Cs2GeP2 (Ibam); DFT-PBE; net spin moment: 0.00 μB per atom
Y2ScH3Te3 (P6_3/mmc); r2SCAN+rVV10; net spin moment: 0.00 μB per atom
SrReO3 (Pm-3m); hybrid DFT (HSE06); net spin moment: 0.00 μB per atom
MoTc2Ga2Ge4 (I4mm); DFT-PBEsol; net spin moment: 0.00 μB per atom
elpasolite Cs2KAlF6; DFT (r2SCAN); net spin moment: 0.00 μB per atom
Lu3Ni2 (R-3); DFT (r2SCAN); net spin moment: 0.00 μB per atom
LuW5B4 (Pmmm); DFT (r2SCAN); net spin moment: 0.00 μB per atom
RbCr2F6 (P2/m); r2SCAN+U; net spin moment: 0.00 μB per atom
Ti3W2Ir3 (P6_3/mcm); DFT-PBE; net spin moment: 0.00 μB per atom
CaReN3 (R3c); DFT (r2SCAN); net spin moment: 0.00 μB per atom
Ca3La2Ge3 (P6_3/mcm); DFT (r2SCAN); net spin moment: 0.00 μB per atom
silicon(IV) oxide (P6_3/mmc); DFT (r2SCAN); net spin moment: 0.00 μB per atom